crystal & symmetry & theory & colour CIELAB (L*) & colour CIELAB (a*) & colour CIELAB (b*) & colour CIELAB (C*) \\
\hline
EuMgPd & Pnma & DFT-r2SCAN & 81 & 0.00 & 8 & 8 \\
Y$_{2}$Ni$_{4}$PdGa$_{3}$ & P$\bar{4}$m2 & DFT-r2SCAN & 80 & 1 & 1 & 2 \\
palladium silicide (Pd$_{2}$Si) & P4/nmm & DFT-r2SCAN & 79 & 2 & 9 & 9 \\
MgZrAu & P-62m & DFT-r2SCAN & 80 & 3 & 6 & 6 \\
Zr2PdZn6 & P-3m1 & DFT-r2SCAN & 78 & 3 & 2 & 3 \\
KPb2Cl6 & P42/mnm & r2SCAN+rVV10 & 38 & -2 & 3 & 3 \\
Ho$_{4}$NiB$_{14}$ & P4/mnc & DFT-r2SCAN & 73 & -2 & 11 & 11 \\
Zr$_{3}$RhPt$_{2}$Al$_{3}$ & P$\bar{6}$2m & DFT-r2SCAN & 79 & -1 & 5 & 5 \\
TaNb$_{3}$In & C2/m & DFT-r2SCAN & 80 & 0.00 & 4 & 4 \\
Ca$_{2}$Rh$_{4}$PdAs$_{3}$ & P$\bar{4}$m2 & DFT-r2SCAN & 77 & 2 & 3 & 4 \\
La$_{2}$Rh$_{3}$CuGa$_{4}$ & P$\bar{4}$m2 & DFT-r2SCAN & 81 & -4 & 3 & 5 \\
Ba$_{2}$PdCu$_{3}$ & Fmmm & DFT-r2SCAN & 73 & 1 & -2 & 3 \\
ordered PdTe$_{1.5}$Se$_{0.5}$ & C2/m & r2SCAN+rVV10 & 82 & 0.00 & -1 & 1 \\
Ba$_{2}$Zn$_{2}$In & C2/m & DFT-r2SCAN & 77 & -1 & -1 & 1 \\
Sc$_{2}$PtSn & P4/mmm & DFT-r2SCAN & 77 & 1 & 6 & 6 \\
Ca$_{5}$MgCu$_{2}$ & Immm & DFT-r2SCAN & 88 & -1 & 6 & 6 \\